Crystal	Symmetry	Case	Theory	Remark	Result
monoclinic HfO2	P2_1/c	complex of interstitial H and Hf-site Ti, μ_tot(q = -2) = 1 μB, μ_tot(q = -3) = 2 μB	r²SCAN	the pair isn't bound at some charges; one charge would lose its carrier to a band; from an extrapolated curve; such values missed their lab check	relaxation energy (charge -3, from the geometry of charge -2) 0.71 eV; Huang Rhys factor (charge -3, from the geometry of charge -2) 14
tetragonal GeO2	-	Ge-site Ta, μ_tot(q = +1) = 0 μB, μ_tot(q = 0) = 1 μB	HISS	such values missed their lab check	relaxation energy (charge +1, from the geometry of charge 0) 0.87 eV; Huang Rhys factor (charge +1, from the geometry of charge 0) 12; effective phonon energy (charge +1, along the +1/0 configuration coordinate) 64 meV; relaxation energy (charge 0, from the geometry of charge +1) 0.85 eV; Huang Rhys factor (charge 0, from the geometry of charge +1) 12; effective phonon energy (charge 0, along the +1/0 configuration coordinate) 62 meV
InP	-	P on the In site, total spin moment of 1 μB in the +1 charge state and 0 μB in the 0 charge state, with a metastable structure in the 0 charge state	r²SCAN	such values missed their lab check	relaxation energy (charge +1, from the geometry of charge 0) 0.19 eV; Huang Rhys factor (charge +1, from the geometry of charge 0) 11; effective phonon energy (charge +1, along the +1/0 configuration coordinate) 16 meV; relaxation energy (charge 0, from the geometry of charge +1) 0.18 eV; Huang Rhys factor (charge 0, from the geometry of charge +1) 10; effective phonon energy (charge 0, along the +1/0 configuration coordinate) 16 meV
4H-SiC	P63mc	Mg on Si's site next to Ti on Si's site, on the hexagonal site of Si and the quasi-cubic site of Si, net spin 3 μB at charge +1 and 2 μB at charge 0	DD-r²SCAN	the spin is unsure; the pair isn't bound at some charges; such values missed their lab check	relaxation energy (charge +1, from the geometry of charge 0) 0.31 eV; Huang Rhys factor (charge +1, from the geometry of charge 0) 4.9; effective phonon energy (charge +1, along the +1/0 configuration coordinate) 54 meV; relaxation energy (charge 0, from the geometry of charge +1) 0.30 eV; Huang Rhys factor (charge 0, from the geometry of charge +1) 4.4; effective phonon energy (charge 0, along the +1/0 configuration coordinate) 57 meV
α-Al2O3	R-3c	Al-site W, μ_tot(q = -2) = 1 μB, μ_tot(q = -3) = 0 μB	r²SCAN	one charge is never the lowest (negative U); a lower state was found; such values missed their lab check	relaxation energy (charge -2, from the geometry of charge -3) 1.68 eV; relaxation energy (charge -3, from the geometry of charge -2) 1.54 eV
AsGa	-	Ga-site Pd, μ_tot(q = -1) = 2 μB, μ_tot(q = -2) = 1 μB	HSE06	the spin is unsure; such values missed their lab check	relaxation energy (charge -1, from the geometry of charge -2) 0.16 eV; Huang Rhys factor (charge -1, from the geometry of charge -2) 14; effective phonon energy (charge -1, along the -1/-2 configuration coordinate) 11 meV; relaxation energy (charge -2, from the geometry of charge -1) 0.15 eV; Huang Rhys factor (charge -2, from the geometry of charge -1) 13; effective phonon energy (charge -2, along the -1/-2 configuration coordinate) 11 meV
HfO4Zr	Pc	complex of interstitial H and O-site F, O position, neighbour shell 1 Hf + 2 Zr averaging 2.11 Å, spin moment 1 μB at q = +1, 0 μB at q = 0, metastable at q = 0	HSE06	one charge is never the lowest (negative U); from an extrapolated curve; such values missed their lab check	relaxation energy (charge 0, from the geometry of charge +1) 1.16 eV; Huang Rhys factor (charge 0, from the geometry of charge +1) 39
GaInO4Zn	P2/m	complex of interstitial O and In-site W, cation-ordered structure, In site coordinated by 6 O, average distance 2.19 Å, total magnetic moment 0 μB for q = +3 and 1 μB for q = +2, metastable configuration for q = +2	r²SCAN	one charge is never the lowest (negative U); such values missed their lab check	relaxation energy (charge +3, from the geometry of charge +2) 0.84 eV; Huang Rhys factor (charge +3, from the geometry of charge +2) 36; effective phonon energy (charge +3, along the +3/+2 configuration coordinate) 18 meV; effective phonon energy (charge +2, along the +3/+2 configuration coordinate) 18 meV; emission width at 0 K (hole capture at charge +2) 0.38 eV
beta-N4Si3	P6_3/m	complex of interstitial H and a vacant N site, N site, CN = 3 (Si), d_avg = 1.74 Å, M = 0 μB (q = -2), 1 μB (q = -3)	r²SCAN	such values missed their lab check	relaxation energy (charge -2, from the geometry of charge -3) 1.10 eV; Huang Rhys factor (charge -2, from the geometry of charge -3) 20; effective phonon energy (charge -2, along the -2/-3 configuration coordinate) 48 meV; relaxation energy (charge -3, from the geometry of charge -2) 0.92 eV; Huang Rhys factor (charge -3, from the geometry of charge -2) 18; effective phonon energy (charge -3, along the -2/-3 configuration coordinate) 45 meV
low quartz (O2Si)	-	complex of interstitial O and Si-site Zr, total spin moment of 1 μB in the -1 charge state and 0 μB in the -2 charge state, with a metastable structure in the -1 charge state	DD-r²SCAN	such values missed their lab check	relaxation energy (charge -1, from the geometry of charge -2) 2.04 eV; Huang Rhys factor (charge -1, from the geometry of charge -2) 54; effective phonon energy (charge -1, along the -1/-2 configuration coordinate) 33 meV; relaxation energy (charge -2, from the geometry of charge -1) 2.22 eV; Huang Rhys factor (charge -2, from the geometry of charge -1) 50; effective phonon energy (charge -2, along the -1/-2 configuration coordinate) 40 meV
wurtzite ZnO	P63mc	Ag on Zn's site next to a vacancy of Zn, net spin 1 μB at charge 0 and 0 μB at charge -1	HSE06	a lower electronic state was found; such values missed their lab check	relaxation energy (charge 0, from the geometry of charge -1) 0.63 eV; Huang Rhys factor (charge 0, from the geometry of charge -1) 19; effective phonon energy (charge 0, along the 0/-1 configuration coordinate) 27 meV; relaxation energy (charge -1, from the geometry of charge 0) 0.89 eV; Huang Rhys factor (charge -1, from the geometry of charge 0) 23; effective phonon energy (charge -1, along the 0/-1 configuration coordinate) 33 meV
c-AsB	-	interstitial Pt	r²SCAN with HSE06 band edges	a lower state may be missing; unreliable, as a larger cell changes the relaxation energy greatly	relaxation energy (electron capture at charge +1) 0.30 eV; mean phonon energy (electron capture at charge +1) 33 meV
cubic Y2O3	Ia-3	interstitial O, net spin 0 μB at charge +2 and 1 μB at charge +1	DD-r²SCAN	such values missed their lab check	relaxation energy (charge +1, from the geometry of charge +2) 4.64 eV
bixbyite In2O3	Ia-3	Zn on In's site next to a vacancy of In, on the In site with 6 O neighbours at a mean 2.18 Å and the In site with 6 O neighbours at a mean 2.19 Å, net spin 0 μB at charge -2 and 1 μB at charge -3, in a metastable form at charge -2	HISS	one charge is never the lowest (negative U); a lower electronic state was found; the pair isn't bound at some charges; such values missed their lab check	relaxation energy (charge -2, from the geometry of charge -3) 3.44 eV
CaF2	Fm-3m	La on Ca's site, net spin 1 μB at charge 0 and 0 μB at charge -1, in a metastable form at charge -1	HISS	a lower electronic state was found; such values missed their lab check	relaxation energy (charge 0, from the geometry of charge -1) 1.41 eV; Huang Rhys factor (charge 0, from the geometry of charge -1) 34; effective phonon energy (charge 0, along the 0/-1 configuration coordinate) 35 meV; relaxation energy (charge -1, from the geometry of charge 0) 1.20 eV; Huang Rhys factor (charge -1, from the geometry of charge 0) 27; effective phonon energy (charge -1, along the 0/-1 configuration coordinate) 36 meV
diamond cubic Si	Fd-3m	interstitial C next to interstitial N, net spin 1 μB at charge 0 and 0 μB at charge -1	r²SCAN	such values missed their lab check	relaxation energy (charge 0, from the geometry of charge -1) 0.07 eV; Huang Rhys factor (charge 0, from the geometry of charge -1) 2.0; effective phonon energy (charge 0, along the 0/-1 configuration coordinate) 35 meV; relaxation energy (charge -1, from the geometry of charge 0) 0.07 eV; Huang Rhys factor (charge -1, from the geometry of charge 0) 2.0; effective phonon energy (charge -1, along the 0/-1 configuration coordinate) 36 meV
C-type O3Sc2	-	O-site N, μ_tot(q = +3) = 2 μB, μ_tot(q = +2) = 1 μB	r²SCAN	one charge is never the lowest (negative U); from an extrapolated curve; such values missed their lab check	relaxation energy (charge +3, from the geometry of charge +2) 1.06 eV; Huang Rhys factor (charge +3, from the geometry of charge +2) 19
AlN	-	complex of a vacant Al site and Al-site Zn, μ_tot(q = 0) = 2 μB, μ_tot(q = -1) = 3 μB	DD-r²SCAN	the spin is unsure; may be a broken-symmetry spin state; such values missed their lab check	relaxation energy (charge 0, from the geometry of charge -1) 0.74 eV; Huang Rhys factor (charge 0, from the geometry of charge -1) 12; effective phonon energy (charge 0, along the 0/-1 configuration coordinate) 55 meV; relaxation energy (charge -1, from the geometry of charge 0) 0.56 eV; Huang Rhys factor (charge -1, from the geometry of charge 0) 8.7; effective phonon energy (charge -1, along the 0/-1 configuration coordinate) 52 meV
c-BN	-	B-site Ni, μ_tot(q = 0) = 3 μB, μ_tot(q = -1) = 2 μB	HISS	such values missed their lab check	relaxation energy (charge 0, from the geometry of charge -1) 0.49 eV; Huang Rhys factor (charge 0, from the geometry of charge -1) 5.3; effective phonon energy (charge 0, along the 0/-1 configuration coordinate) 77 meV; relaxation energy (charge -1, from the geometry of charge 0) 0.50 eV; Huang Rhys factor (charge -1, from the geometry of charge 0) 5.4; effective phonon energy (charge -1, along the 0/-1 configuration coordinate) 80 meV
hafnon (HfO4Si)	-	O-site N, total spin moment of 2 μB in the +3 charge state and 1 μB in the +2 charge state, with a metastable structure in the +2 charge state	DD-r²SCAN	one charge is never the lowest (negative U); the same atoms are lower as another defect; the spin is unsure; such values missed their lab check	relaxation energy (charge +3, from the geometry of charge +2) 1.78 eV; Huang Rhys factor (charge +3, from the geometry of charge +2) 64; effective phonon energy (charge +3, along the +3/+2 configuration coordinate) 24 meV; relaxation energy (charge +2, from the geometry of charge +3) 2.12 eV; Huang Rhys factor (charge +2, from the geometry of charge +3) 52; effective phonon energy (charge +2, along the +3/+2 configuration coordinate) 38 meV
β-Ga2O3	C2/m	S on O's site next to a vacancy of Ga, on the Ga site with 4 O neighbours at a mean 1.84 Å and the O site with 3 Ga neighbours at a mean 1.87 Å, net spin 0 μB at charge +3 and 1 μB at charge +2	HSE06	it has rearranged away from the named sites; the same atoms are lower as another defect; one charge is never the lowest (negative U); such values missed their lab check	relaxation energy (charge +3, from the geometry of charge +2) 1.63 eV
tetragonal SrTiO3	I4/mcm	Mo on Ti's site, net spin 1 μB at charge +1 and 2 μB at charge 0	r²SCAN	depends on the cell's size; may include a distortion of the host itself; from an extrapolated curve; such values missed their lab check	relaxation energy (charge 0, from the geometry of charge +1) 0.56 eV; Huang Rhys factor (charge 0, from the geometry of charge +1) 13
hexagonal La2O3	P-3m1	Ti on La's site, net spin 1 μB at charge +2 and 0 μB at charge +1	HSE06	from an extrapolated curve; such values missed their lab check	relaxation energy (charge +2, from the geometry of charge +1) 0.98 eV; Huang Rhys factor (charge +2, from the geometry of charge +1) 36
rutile O2Sn	-	O-site C, μ_tot(q = +3) = 1 μB, μ_tot(q = +2) = 0 μB	r²SCAN	it has rearranged away from the named sites; the same atoms are lower as another defect; such values missed their lab check	relaxation energy (charge +3, from the geometry of charge +2) 1.95 eV